DFT results

Q: What does PBEsol + Boltzmann transport with a constant mean free path give for Cu8BaP4 [I4/m] (r2SCAN structure) (remark: the same calculation in r2SCAN missed its lab check; so anisotropic that a polycrystal's value can lie far from the mean)?
A: The apparent carrier density 1/(e·abs(⟨R_H⟩)) at 295 K is 1.94 ×10²² cm⁻³ and the μ_Hall/ℓ (T = 295 K, MFP ℓ in nm) is 1.56 cm2/V·s.

Q: What does detailed balance with unit sticking on r2SCAN+rVV10//rev-vdW-DF2 give for SiF3CH3* on Ir(111) (remark: the same calculation in rev-vdW-DF2 missed its lab check on binding energies)?
A: The log10(k_d/s⁻¹) for desorption at 200 °C is 11.3, the log10(k_d/s⁻¹) for desorption at 300 °C is 11.9 and the log10(k_d/s⁻¹) for desorption at 400 °C is 12.3.

Q: What does r2SCAN+rVV10 give for wurtzite Al0.67Sc0.33N with B on 8.33% of the cation sites ((0001) film at -1% biaxial strain, one quasi-random Al28Sc16B4N48 cell, lowest unconstrained path found for polarization reversal in 48 formula units)?
A: The V_TS per cation is 22.61 Å^3, the ratio of lattice constants c/a at the transition state is 1.574 and the calculated bandgap energy (at the transition state) is 2.95 eV.

Task: estimate the PBE0-D3(BJ)//ωB97X-D3(BJ) result for the reaction CH2Cl(g) + e⁻ → CH2⁺(g) + Cl(g) + 2e⁻ (remark: not checked against measurements).
Answer: thermochemical onset at 0 K 14.60 eV